First-principles data

Formula, Symmetry, Case, Functional, Remark, Result, measured
Hf2ZrSTe4Se, Cm, -, r²SCAN+D3(BJ), -, computed bandgap energy 0.0 eV, -
Cu2TlSe2, I4/mmm, "(101) surface, 11.0 Å film", PBE, -, work function Φ 5.2 eV, -
(010)-oriented ordered Sn₀.₅Ge₀.₅O₂ surface, Cmmm, t_film = 13.1 Å, PBEsol, -, average nearest-neighbour interatomic distance 1.932 Å; film thickness (nucleus to nucleus) 12.46 Å; minimum nearest-neighbour distance 1.849 Å, -
TaPt₃S₈, -, atomically thin sheet, WC, -, work function Φ 5.2 eV, -
Ti₂MoSi₆, C222, "W at the Mo position, substitution level 1/4", r²SCAN+SOC, -, DOS near EF (about ±0.4 eV) 0.286 states/eV per atom, -
(001)-oriented Au surface, -, t_film = 12.2 Å, PBE, -, work function Φ 5.2 eV, "work function 5.47 eV (fcc, single crystal, (001) face)"
TiTaCN, R3m, "O at the N position, O doping level: 25%", MS2, -, DOS near EF (about ±0.4 eV) 0.307 states/eV per atom, -
ordered Sb₂Se₁.₅Te₁.₅, C2/m, -, rev-vdW-DF2, -, heat of formation -0.2 eV atom⁻¹, -
ordered Ge₀.₃₇₅Si₀.₆₂₅, Pmm2, "Sb at the Ge position (site 1 of 3), substitution level 1/12", PBE, doubtful: it includes the strain energy of another functional's geometry, energy of substitution 0.9 eV, -
hexagonal close-packed Rh, -, -, PBEsol, doubtful, mean Fermi velocity ⟨vF⟩ 3.870 10⁵ m/s, -
CdZnO2, R3m, "Sn substituting for Cd, 25% Sn", r2SCAN, -, unit-cell parameter a 3.351 Å; cell length c 17.41 Å; average bond length at the dopant site (4 nearest neighbors) 2.176 Å; relative variation of the volume per atom 0.673 %, -
α-AlF₃, -, "neutral vacant F site, 32 atoms per supercell", PBE, -, "avg. 1NN radial relaxation around the defect (+ outward, − inward) -0.030 Å; max. displacement of host atoms 0.099 Å", -
Ga3PAsSb, Imm2, -, PET-OMat-S+D3(BJ) (machine-learned potential), -, bulk modulus 63 GPa, -
NbWTe₄, P6̄m2, "neutral vacant Te site (next to 3 Nb), 24-atom host supercell, chemical potentials taken from the elemental phases", r2SCAN, doubtful: it includes the strain energy of another functional's geometry, energy of formation 1.7 eV, -
In₄Ga₂P₃Sb₃, Cm, -, r2SCAN, doubtful: it includes the strain energy of another functional's geometry, heat of formation -0.3 eV atom⁻¹, -
AuAg₃, -, "film, in (111) orientation,, thickness ~10 Å, In replacing the outermost Ag atoms", PBE, -, average nearest-neighbour interatomic distance 2.928 Å; out-of-plane distance between the outermost atoms 7.579 Å; nearest-neighbour distance from a substitution site to the rest of the slab 2.932 Å, -
TaWS₄, -, "neutral vacant W site in a sheet, 36 atoms per supercell", LDA, -, DOS near EF (about ±0.4 eV) 0.481 states/eV per atom, -
Ca3Hg3AsP2, P-62m, -, PBE, -, computed bandgap energy 0.0 eV, -
Na₂Li₂Ba₃SrH₁₂, P4̄m2, "neutral Ba antisite on the Na site, 40 atoms per supercell", PBE, -, "avg. 1NN radial relaxation around the defect (+ outward, − inward) 0.104 Å; max. displacement of host atoms 1.067 Å", -
GeTe, Ibam, -, rev-vdW-DF2, doubtful: the gap is so narrow that the bands may be crossed or inverted, computed bandgap energy 0.0 eV, GeTe (amorphous): optical gap 0.7 eV (amorphous)
6H-Ba₄Ta₂O₉, P6₃/m, "Nb at the Ta position, substitution level 1/4", PBEsol, -, unit-cell parameter a 6.045 Å; cell length c 16.45 Å; average bond length at the dopant site (3 nearest neighbors) 1.881 Å; relative variation of the volume per atom -0.083 %, -
InAs, -, "film, in (110) orientation,, thickness ~13 Å, N replacing the outermost As atoms", PBEsol, -, work function Φ 4.5 eV, -
cubic PdSe₂, -, -, r2SCAN, -, DOS near EF (about ±0.4 eV) 0.553 states/eV per atom, -
(112̄0)-oriented Ge₃SSeTe surface, P3m1, t_film = 4.0 Å, HSE06, -, E_vac − E_VBM 5.1 eV, -